HSE06 gives the O self-interstitial neighboring the O self-interstitial in monoclinic HZO (HfZrO<sub>4</sub>) (Pc, monoclinic) (chemically ordered alloy) (remark: the host may rearrange around O_i–O_i(+4); O_i–O_i(+4) may not be converged; the host may rearrange around O_i(+2)) a complex binding energy (isolated defects minus complex) for Fermi level at the host's own trapped hole's level of 0.20 eV.

r2SCAN+rVV10 with HSE06 band edges predicts that P on Se's site in BaSe2 (C2/c) (in the growth that favours it most) has an E<sub>f</sub>(q = +1, E<sub>F</sub> = E<sub>VBM</sub>) of 2.08 eV, an E<sub>f</sub>(q = 0, E<sub>F</sub> = E<sub>VBM</sub>) of 2.21 eV and an E<sub>f</sub>(q = -1, E<sub>F</sub> = E<sub>VBM</sub>) of 3.44 eV.

r2SCAN+U predicts that the (10-11) surface of Co3Sb4O6F6 (R3) (ending in Sb over O (out of OF) and OF, from the bulk band edges) has an E<sub>vac</sub> − E<sub>VBM</sub> of 5.73 eV.

r2SCAN gives the (0001) facet of hexagonal Co<sub>6</sub>Si<sub>2</sub>B (P-62m, hexagonal) (terminated by a half layer of Co<sub>3</sub>B, with Co<sub>3</sub>Si<sub>2</sub> beneath) a μ<sub>loc</sub> (topmost Co atoms) of 1.63 μ_B.

r2SCAN predicts that a neutral S vacancy defect in rock-salt scandium monosulfide (Fm-3m, cubic) (S-rich conditions) has an energy of formation of 4.26 eV.

r2SCAN+U gives the (001) surface of Ga2VMoO6 (C2/c) (ending in 3 O over Ga) a μ<sub>loc</sub> (topmost V atoms) of 1.45 μ_B and a μ<sub>loc</sub> (topmost Mo atoms) of 1.48 μ_B.

HSE06 gives an Al vacancy defect in trigonal Al<sub>2</sub>Mg<sub>2</sub>S<sub>5</sub> (P-3m1, trigonal) (remark: further charges may be stable) a (-1/+1) defect level above the top of the valence band of 0.86 eV, a (-1/+1) defect level below the bottom of the conduction band of 2.07 eV, a (-3/-1) defect level above the top of the valence band of 1.52 eV and a (-3/-1) defect level below the bottom of the conduction band of 1.42 eV.

r2SCAN gives vacancy-assisted diffusion of substitutional Mn on Ti sites in rock-salt titanium nitride (Fm-3m, cubic) a three-dimensional migration energy of 3.47 eV and a highest TS energy among impurity hops of 1.76 eV.

r2SCAN+rVV10 with HSE06 band edges predicts that the Se self-interstitial in 1T-tin diselenide has a (0/+2) defect level above the top of the valence band of 0.64 eV and a (0/+2) defect level below the bottom of the conduction band of 0.66 eV.

r2SCAN predicts that the (101) facet of tetragonal Pd<sub>2</sub>PrSi<sub>2</sub> (I4/mmm, tetragonal) (terminated by a half layer of Pr, with Pd beneath) has a work function of 2.79 eV.

r2SCAN predicts that a random alloy of Ag0.254Pt0.746 (Fm-3m) has an alloy formation energy relative to the end members of 7.5 meV/atom, an alloy interaction parameter of 0.040 eV per shared site, a crystallographic density D<sub>x</sub> of 18.33 g cm⁻³ and a (V − V<sub>Vegard</sub>)/V<sub>Vegard</sub> of -0.7 %.

r2SCAN+rVV10 predicts that the (11-1) facet of monoclinic Sb<sub>3</sub>Se<sub>4</sub> (C2/m, monoclinic) (Se-terminated, with Sb beneath and, on the other side, Se-terminated, with Se beneath) has a mean surface energy γ of 0.20 J m-2 and a mean surface stress (f<sub>xx</sub> + f<sub>yy</sub>)/2 (tension positive) of 1.3 N/m.

r2SCAN+rVV10 with HSE06 band edges predicts that a Li-on-Cd substitution in tetragonal rubidium tetrachlorocadmate (Rb<sub>2</sub>CdCl<sub>4</sub>) (I4/mmm, tetragonal) (at the allowed chemical potentials that minimize its formation energy) (remark: further charges may be stable) has an energy of defect formation with the Fermi level at the gap centre of 0.17 eV.

r2SCAN with HSE06 band edges predicts that a Mg-on-Zr antisite defect in rhombohedral ZrMgN<sub>2</sub> (R-3m, rhombohedral) (at the allowed chemical potentials that minimize its formation energy) (remark: further charges may be stable) has an energy of defect formation with the Fermi level at the gap centre of 1.43 eV.

r2SCAN predicts that the (11-20) surface of SrRh6SiAs3 (P-6m2) (ending in As over 2 Rh) has a surface energy of 1.64 J m-2.

r2SCAN+rVV10 gives the (110) facet of orthorhombic Ba<sub>3</sub>P<sub>4</sub> (Fdd2, orthorhombic) (P-terminated, with Ba beneath) an occupied surface-state level above the bulk VBM of 0.13 eV and a scalar surface stress ½ Tr f (positive if tensile) of 0.5 N/m.

HSE06 predicts that an Al-on-Zn substitution in rhombohedral ZnMgO<sub>2</sub> (R-3m, rhombohedral) has a (0/+1) defect level above the top of the valence band of 4.45 eV and a (0/+1) defect level below the bottom of the conduction band of 0.02 eV.

r2SCAN gives a hexagonal CuHo3S7Si(10-10) slab (P63) (terminated by S over S and Ho) (remark: 4f levels left out) a scalar surface stress ½ Tr f (positive if tensile) of 1.1 N/m.

r2SCAN with HSE06 band edges gives an Er-on-Sn substitution in monoclinic tin(IV) sulfite (Sn(SO<sub>3</sub>)<sub>2</sub>) (P2<sub>1</sub>/c, monoclinic) (remark: further charges may be stable) a non-4f unpaired-electron count for net charge 0 of 1 and a non-4f unpaired-electron count for net charge -1 of 0.00.

r2SCAN with HSE06 band edges predicts that H at an interstitial site in orthorhombic GaBaF<sub>5</sub> (P2<sub>1</sub>2<sub>1</sub>2<sub>1</sub>, orthorhombic) (at the allowed chemical potentials that minimize its formation energy) has an E<sub>f</sub>(q = +1, E<sub>F</sub> = E<sub>VBM</sub>) of -3.70 eV and an E<sub>f</sub>(q = -1, E<sub>F</sub> = E<sub>VBM</sub>) of 8.51 eV.

HSE06 predicts that a Si-on-Al substitution neighboring a Zr-on-Al substitution in wurtzite aluminum nitride (P6<sub>3</sub>mc, hexagonal) (remark: the host may rearrange around Si_Al–Zr_Al(-1); the host may rearrange around Si_Al–Zr_Al(-2)) has a (-2/-1) defect level above the top of the valence band of 5.34 eV and a (-2/-1) defect level below the bottom of the conduction band of 0.26 eV.

r2SCAN+rVV10 with HSE06 band edges gives a N-on-S substitution in B1 strontium sulfide an unpaired-spin count for q = +2 of 1, an unpaired-spin count for q = +1 of 2, an unpaired-spin count for q = 0 of 1 and an unpaired-spin count for q = -1 of 0.00.

DD-RSH-CAM gives Se on Si's site in Ba2SiSe4 (P21/m) (remark: further charges may be stable) a (0/+2) defect level above the top of the valence band of 1.06 eV, a (0/+2) defect level below the bottom of the conduction band of 2.76 eV, a (-2/0) defect level above the top of the valence band of 2.02 eV, a (-2/0) defect level below the bottom of the conduction band of 1.80 eV, a (-4/-2) defect level above the top of the valence band of 2.63 eV and a (-4/-2) defect level below the bottom of the conduction band of 1.19 eV.

r2SCAN with HSE06 band edges gives an O-on-N substitution in monoclinic Ho<sub>2</sub>Si<sub>4</sub>CN<sub>6</sub> (P2<sub>1</sub>/c, monoclinic) (Wyckoff position 4e at (0.26, 0.53, 0.78)) (remark: 4f levels left out) a (-1/+1) defect level above the top of the valence band of 3.51 eV and a (-1/+1) defect level below the bottom of the conduction band of 0.91 eV.

r2SCAN predicts that the (101) facet of tetragonal CuMn<sub>3</sub>Ca<sub>2</sub>Ge<sub>4</sub> (P-4m2, tetragonal) (terminated by a half layer of Ca, with MnCu beneath and, on the other side, terminated by a half layer of Ca, with 2 Mn beneath) has a mean surface energy γ of 1.25 J m-2 and a mean surface stress (f<sub>xx</sub> + f<sub>yy</sub>)/2 (tension positive) of -0.2 N/m.

r2SCAN predicts that the (110) facet of wurtzite-derived zinc titanium nitride (TiN-terminated, with N beneath) has an occupied surface-state level above the bulk VBM of 0.47 eV, an empty surface state depth below E<sub>C</sub> of 0.33 eV and a scalar surface stress ½ Tr f (positive if tensile) of 1.6 N/m.

r2SCAN+U predicts that the (110) facet of monoclinic nickel metasilicate (NiSiO<sub>3</sub>) (C2/c, monoclinic) (O-terminated, with Ni and O beneath) has a theoretical forbidden gap width at the crystal surface of 3.12 eV.

r2SCAN with HSE06 band edges predicts that a Li-on-Cd substitution in triclinic cadmium pyroborate (Cd<sub>2</sub>B<sub>2</sub>O<sub>5</sub>) (P-1, triclinic) (Wyckoff 2i, at 0.23 0.35 0.09 in direct coordinates) (remark: further charges may be stable) has a (-1/0) defect level above the top of the valence band of 1.41 eV and a (-1/0) defect level below the bottom of the conduction band of 2.95 eV.

r2SCAN+rVV10 gives hexagonal Co<sub>2</sub>Pr<sub>2</sub>I (P6<sub>3</sub>/mmc, hexagonal) a cell volume per atom of 25.2 Å3/atom.

r2SCAN predicts that the (110) facet of cubic Cu<sub>3</sub>CaO<sub>4</sub> (Pm-3n, cubic) (terminated by a half layer of CuO<sub>2</sub>, with Cu beneath) has a surface energy of 1.34 J m-2.

r2SCAN+rVV10 with HSE06 band edges gives a Zn-on-In substitution in zinc-blende indium phosphide (at the allowed chemical potentials that minimize its formation energy) an E<sub>f</sub>(q = 0, E<sub>F</sub> = E<sub>VBM</sub>) of 0.96 eV and an E<sub>f</sub>(q = -1, E<sub>F</sub> = E<sub>VBM</sub>) of 1.01 eV.

r2SCAN+rVV10 with HSE06 band edges predicts that an In vacancy defect in orthorhombic In<sub>2</sub>AgSbTe<sub>2</sub> (Cmc2<sub>1</sub>, orthorhombic) (remark: further charges may be stable) has an E<sub>ZPL</sub> (hole capture, initial charge -2) of 0.26 eV, a Franck–Condon shift for hole capture at charge -2 of 0.08 eV, an E<sub>em</sub> (radiative h⁺ capture, initial charge -2) of 0.18 eV and a free-to-bound emission linewidth at room temperature (hole capture in charge state -2) of 0.15 eV.